Calculated properties

[r2SCAN+rVV10] Mg-Hf co-doped wurtzite Al0.75Sc0.25N with 2.08% Mg and 2.08% Hf on the cation sites, σ = 0, monodomain, single SQS configuration, Al34Sc12HfMgN48: frozen-ion piezoelectric constant e33 = -0.50 C m⁻², e33^int = 2.77 C m⁻², clamped-ion component C33 of the elastic tensor = 382 GPa
[r2SCAN+rVV10] Sc-doped wurtzite AlN with Sc on 29.2% of cation sites, σ = 0, monodomain, single SQS configuration, Al34Sc14N48: frozen-ion piezoelectric constant e33 = -0.51 C m⁻², e33^int = 2.83 C m⁻², clamped-ion component C33 of the elastic tensor = 377 GPa
[r2SCAN+rVV10] wurtzite-type ZnS, stress-free, single domain: frozen-ion piezoelectric constant e33 = -0.73 C m⁻², e33^int = 0.94 C m⁻², clamped-ion component C33 of the elastic tensor = 187 GPa
[r2SCAN+rVV10] B-doped wurtzite Al0.75Sc0.25N with B on 8.33% of cation sites, (0001)-oriented film at +2% biaxial strain, single Al32Sc12B4N48 special quasirandom structure, monodomain: frozen-ion piezoelectric constant e33 = -0.41 C m⁻², e33^int = 3.26 C m⁻², clamped-ion component C33 of the elastic tensor = 387 GPa
[r2SCAN+rVV10] HfO2 (Pca2₁) doped with Zr at 75% of the cation sublattice, fully relaxed, one Zr24Hf8O64 special quasirandom structure (SQS), single-domain, x_1 along the long axis and x_3 along P, with P referenced to fluorite: frozen-ion piezoelectric constant e33 = 0.65 C m⁻², e33^int = -2.24 C m⁻², clamped-ion component C33 of the elastic tensor = 431 GPa
[r2SCAN+rVV10] ZrO2 (Pca2₁) doped with Ti at 6.25% of the cation sublattice, coherently strained (111) film, +3% biaxial, disorder represented by one Zr30Ti2O64 quasirandom cell, single ferroelectric domain, 1-axis long, 3-axis parallel to the fluorite-referenced polarization (remark: the polar phase is strongly distorted): frozen-ion piezoelectric constant e33 = 0.55 C m⁻², e33^int = -3.43 C m⁻², clamped-ion component C33 of the elastic tensor = 419 GPa
[r2SCAN+rVV10] polar orthorhombic (Pca21) Hf0.5Zr0.5O2 with S on 3.12% of the anion sites, fully relaxed, one Hf16Zr16O62S2 special quasirandom structure (SQS), single-domain, x_1 along the long axis and x_3 along P, with P referenced to fluorite: frozen-ion piezoelectric constant e33 = 0.58 C m⁻², e33^int = -2.16 C m⁻², clamped-ion component C33 of the elastic tensor = 411 GPa
[r2SCAN+rVV10] polar orthorhombic (Pca21) HfO2 with Ca on 3.12% of the cation sites and compensating vacancies on 1.56% of the O sites, (001) film at -1% biaxial strain, one quasi-random Hf31CaO63 cell, single domain, axis 1 the long one and 3 along the polarization as counted from fluorite: frozen-ion piezoelectric constant e33 = 0.60 C m⁻², e33^int = -1.63 C m⁻², clamped-ion component C33 of the elastic tensor = 454 GPa